| Formula | System | Theory | Remark | Result |
|---|---|---|---|---|
| C2H4 adsorbed on amorphous SiO2 functionalized with Si-CH3 groups at 4.1 per nm² | coverage 0.69 per nm², intact | r²SCAN+rVV10 | one small patch, and a learned potential made the glass; at best metastable, as a reacted form is lower in r2SCAN+rVV10 | min. nonbonded d(H···O), H in adsorbate, O in surface 2.78 Å; largest C-H bond length change, adsorbed minus free molecule 0.002 Å; largest C-C bond length change, adsorbed minus free molecule 0.001 Å |
| hexamethyldisiloxane adsorbed on hydroxylated α-Al2O3(0001), with 15.3 bridging OH per nm² | coverage 0.73 per nm², intact | r²SCAN+rVV10 | - | min. nonbonded d(H···O), H in adsorbate, O in surface 2.24 Å; largest Si-O bond length change, adsorbed minus free molecule 0.010 Å |